Computed values

SnGeO3 [C2/c]
functional: PBE
hole mass (harmonic mean over directions): 1.268 m_e

monoclinic ScCu2InO4 [No. 10], (001)-plane biaxial strain: +0.5%
functional: PBE
remark: doubtful
hole mass (harmonic mean over directions): 4.040 m_e

trigonal WMoS3Se [No. 156]
functional: r2SCAN+D3(BJ)
hole mass (harmonic mean over directions): 0.734 m_e

ferruccite (NaBF4) [No. 63], shear strain of +3.6% between the [010] and [001] directions
functional: LDA
remark: doubtful
hole mass (harmonic mean over directions): 4.667 m_e

rhombohedral ordered CdS0.6Se0.4 [No. 160], (11-20)-plane biaxial strain: -1.5%
functional: PBE+D3
hole mass (harmonic mean over directions): 0.257 m_e

AgThCuS3 [Cmcm]
functional: r2SCAN+D4+SOC
hole mass (harmonic mean over directions): 0.956 m_e

trigonal ScBN2 [No. 156]
functional: rev-vdW-DF2
hole mass (harmonic mean over directions): 1.113 m_e

trigonal ScGe2SbTe5 [No. 156], +1.5% biaxial strain parallel to (0001), zero out-of-plane strain
functional: LDA
hole mass (harmonic mean over directions): 0.158 m_e